Computed values

MgZnPbSnS₄ (space group No. 10) | BEEF-vdW | computed band gap: 0.00 eV
Cu₂HgSnSTe₃ (space group No. 8), under 3 GPa | PET-OMat-S (machine-learned potential) (remark: without LO-TO splitting) | top optical phonon: 300 cm⁻¹
ZnSnSbBi (space group R3m) | PBEsol+SOC | computed band gap: 0.00 eV
magnesium selenide (MgSe) (space group No. 160) | r2SCAN | lowest optical phonon at the zone centre (negative if imaginary): 52.82 cm⁻¹ | mean lattice thermal conductivity at 300 K: 21.58 W/(m K) | lattice thermal conductivity across the c axis at 300 K: 21.89 W/(m K) | lattice thermal conductivity along the c axis at 300 K: 20.96 W/(m K) | mean lattice thermal conductivity at 300 K with a single isotope of each element: 23.84 W/(m K)
PdAgCu (space group P3m1) | SevenNet-l3i5 (machine-learned potential) | energy of formation: 0.01 eV per atom
SrMgAl3 (space group I-4m2) | SevenNet-0 (machine-learned potential) | energy of formation: -0.19 eV per atom
MgLa₂ZrO₆ (space group No. 148) | MACE-MPA-0 (machine-learned potential) | lowest optical phonon at the zone centre (negative if imaginary): -40.66 cm⁻¹
TiGe₂O₆ (space group No. 162), constrained to the ZrGe₂O₆ lattice | PBEsol | lowest optical phonon at the zone centre (negative if imaginary): -142.9 cm⁻¹ | mean electronic relative permittivity: 6.409 | long-wavelength refractive index (mean over directions): 2.531 | birefringence (extraordinary less ordinary index): 0.233
V₆PtZn (space group No. 200) | PBEsol (remark: without LO-TO splitting) | top optical phonon: 289 cm⁻¹
Cu₂As (space group No. 225), constrained to the Rh₂As lattice | r2SCAN | lowest optical phonon at the zone centre (negative if imaginary): 122.4 cm⁻¹ | electron-phonon coupling constant λ: 0.461 | electrons' mean free path at 300 K: 7.919 nm
LiCd₂InSe₂S₂ (space group No. 42) | PBEsol (remark: doubtful) | mean electronic relative permittivity: 6.228 | long-wavelength refractive index (mean over directions): 2.496
RbTlS (space group No. 160) | r2SCAN+D3(BJ)-ATM | lowest optical phonon at the zone centre (negative if imaginary): 66.19 cm⁻¹ | mean electronic relative permittivity: 5.090 | long-wavelength refractive index (mean over directions): 2.256
MgHg3Te4 (space group P3m1) | r2SCAN | volume: 35.1 Å³ per atom
Ti₂Ir (space group No. 139) | PBEsol (remark: without LO-TO splitting) | top optical phonon: 358 cm⁻¹
AlB2-type chromium diboride (space group No. 191), shear strain of +0.75% between the [1-100] and [11-20] directions | HISS | net moment: 0.79 μB per atom
ZnLa₃O (space group No. 221), constrained to the MgLa₃O lattice | vdW-DF2 | lowest optical phonon at the zone centre (negative if imaginary): 77.03 cm⁻¹